DFT results

* fcc Cu Σ5 (001) twist grain boundary containing Ag, solute on the Cu site 1.1 Å away from the interface plane, boundary area of 0.64 nm² per solute atom: r2SCAN (remark: this method missed its lab check) segregation energy from a substitutional site in bulk Cu (negative if bound) -0.28 eV